Computed values

1. La2Pd2SiAs (P-6m2): r²SCAN E_f -1.19 eV atom⁻¹
2. Ti3C2N (P-3m1), [1-100] axis strained uniaxially by +1.6%: r²SCAN (remark: without LO-TO splitting) top zone-centre optical mode 696 cm^-1
3. ZrPtSSe3 (P3m1), under biaxial strain of +1.5% in the (0001) plane: r²SCAN+D3(BJ) V/N 23.3 Å³/atom
4. Bi3AsSe6 (R3m): r²SCAN+D3(BJ) cell parameter a 4.048 Å, length of lattice vector c 57.87 Å, crystal density 7.132 g/cc, ⟨dNN⟩ 2.831 Å, shortest center-to-vertex distance in the As coordination polyhedron 2.685 Å, longest As–neighbour distance in the first coordination sphere 2.866 Å
5. SrNi2Cu3 (P6/mmm): GGA-PBEsol bulk modulus K 113 GPa
6. Ti2Pd2Au2InAl (P-4m2): BEEF-vdW E_f -0.47 eV atom⁻¹
7. Fe2BiSbO8 (Immm), +2.4% strain along [100], no Poisson relaxation: HSE (remark: without LO-TO splitting) top zone-centre optical mode 720 cm^-1
8. In5As3S3 (Pmm2): HSE12 calculated Eg 1.24 eV